Simulation summary

When ordered Hf$_{0.625}$Zr$_{0.375}$N (Cm, No. 8) is calculated with AM05, the DOS within ~0.4 eV of E$_F$ is 0.297 states/eV per atom. When CaMg (R$\bar{3}$m, No. 166) (C2/m order) is calculated with PBE+D3(BJ), the DOS within ~0.4 eV of E$_F$ is 0.901 states/eV per atom and the ΔE vs. R$\bar{3}$m order is 0.352 meV per atom. When GaB$_5$N$_5$P (P3m1, No. 156) (-2.4% biaxial strain in the (0001) plane) is calculated with PBE (remark: doubtful), the DOS within ~0.4 eV of E$_F$ is 0.069 states/eV per atom. When ReMo$_3$S$_4$Se$_4$ (P3m1) is calculated with RPBE, the DOS within ~0.4 eV of E$_F$ is 0.261 states/eV per atom. When MnAsO$_3$ (R3m, No. 160) is calculated with PBEsol, the DOS within ~0.4 eV of E$_F$ is 0.153 states/eV per atom, the spin polarization near E$_F$ is 93.52 % and the maximum local spin moment is 3.661 Bohr magnetons. When ordered PdSe$_{1.5}$S$_{0.5}$ (P2$_1$, No. 4) (+0.5% uniaxial strain along [010]) is calculated with rev-vdW-DF2 (remark: doubtful), the DOS within ~0.4 eV of E$_F$ is 0.238 states/eV per atom. We ran r2SCAN+rVV10 on Hf2GeSiTe8 (Pmmm) and found that its DOS within ~0.4 eV of E$_F$ is 0.541 states/eV per atom. When TaNb2WC2 (P3m1) is calculated with vdW-DF, the DOS within ~0.4 eV of E$_F$ is 0.399 states/eV per atom. We ran PBEsol on AgCu$_5$Sn$_2$ (Pm, No. 6) (+3% biaxial strain in the (100) plane) and found that its DOS within ~0.4 eV of E$_F$ is 0.265 states/eV per atom, its strain energy per atom is 11.01 meV per atom and its average in-plane stress (tensile positive) is 4.265 GPa. When V2Sn3S8Se2 (P3m1) (-3% biaxial strain in the (0001) plane) is calculated with PBE+D3(BJ), the DOS within ~0.4 eV of E$_F$ is 0.364 states/eV per atom, the spin polarization near E$_F$ is 63.72 %, the maximum local spin moment is 1.160 Bohr magnetons, the strain energy per atom is 16.88 meV per atom and the average in-plane stress (tensile positive) is -4.782 GPa. We ran r²SCAN on TaMo2N3 (P-6m2) and found that its DOS within ~0.4 eV of E$_F$ is 0.395 states/eV per atom. When Al$_3$B$_5$P$_8$ (P3m1, No. 156) is calculated with PBE+D3(BJ), the DOS within ~0.4 eV of E$_F$ is 0.211 states/eV per atom. When Hf$_3$NbS$_8$ (P2/m, No. 10) is calculated with r2SCAN+rVV10, the DOS within ~0.4 eV of E$_F$ is 0.235 states/eV per atom. When NbW$_3$Se$_8$ (Imm2, No. 44) (-1.5% uniaxial strain along [001]) is calculated with PBE+D3(BJ) (remark: doubtful), the DOS within ~0.4 eV of E$_F$ is 0.270 states/eV per atom. We ran r²SCAN on Ti$_3$Al$_3$C$_5$ (P6$_3$/mmc, No. 194) (-1% biaxial strain in the (0001) plane) and found that its DOS within ~0.4 eV of E$_F$ is 0.115 states/eV per atom, its strain energy per atom is 3.767 meV per atom and its average in-plane stress (tensile positive) is -5.681 GPa. When Pt$_3$In$_2$ (P6$_3$/mmc, No. 194) (-2.25% uniaxial strain along [0001]) is calculated with LAK, the DOS within ~0.4 eV of E$_F$ is 0.211 states/eV per atom, the strain energy per atom is 4.270 meV per atom and the uniaxial stress (tension positive) is -3.352 GPa.